DFT results

formula & space group & case & theory & computed smallest direct gap [eV] \\
\hline
Mg5SSeTe3 & R3m & - & HSE & 2.518 \\
MgK$_{2}$SiTeSe$_{3}$ & Cm & lattice fixed to that of MgTl$_{2}$SiTeSe$_{3}$ & AK13 & 3.229 \\